DFT results

r²SCAN with spin–orbit coupling run on TmAgSn (space group P6_3mc, No. 186), conduction electrons (remark: The undoped crystal's own electrons and holes change the coefficient by 10 μV/K or more up to 10²¹ per cm³ at 300 K, up to 10²¹ at 600 K and up to 10²¹ at 900 K, and the second set's often at heavier doping and lower temperature too. Those values hang on the overlap, and on giving electrons and holes the same relaxation time. r2SCAN can close a real gap. In the DFT code and without spin-orbit coupling, HSE06 gives these bands no gap) finished: max. power factor/τ (T = 300 K) = 1.7 ×10¹⁰ W/(m K² s), max. power factor/τ (T = 600 K) = 6.8 ×10¹⁰ W/(m K² s), max. power factor/τ (T = 900 K) = 14 ×10¹⁰ W/(m K² s)
HSE06 with spin–orbit coupling run on chalcopyrite AgGaSe2 (space group I-42d), holes finished: max. power factor/τ (T = 300 K) = 8.7 ×10¹⁰ W/(m K² s), max. power factor/τ (T = 600 K) = 27 ×10¹⁰ W/(m K² s), max. power factor/τ (T = 900 K) = 43 ×10¹⁰ W/(m K² s)
r²SCAN with spin–orbit coupling run on smirnite (Bi2O2(TeO3)), conduction electrons finished: max. power factor/τ (T = 300 K) = 4.4 ×10¹⁰ W/(m K² s), max. power factor/τ (T = 600 K) = 9.3 ×10¹⁰ W/(m K² s), max. power factor/τ (T = 900 K) = 13 ×10¹⁰ W/(m K² s)
HSE06 with spin–orbit coupling run on ZnGa2Te3S (space group P1, No. 1), conduction electrons finished: highest power factor normalised by the relaxation time at 300 K with a Seebeck coefficient of magnitude no less than 100 microvolts per K = 2.1 ×10¹⁰ W/(m K² s), highest power factor normalised by the relaxation time at 600 K with a Seebeck coefficient of magnitude no less than 100 microvolts per K = 17 ×10¹⁰ W/(m K² s), highest power factor normalised by the relaxation time at 900 K with a Seebeck coefficient of magnitude no less than 100 microvolts per K = 44 ×10¹⁰ W/(m K² s)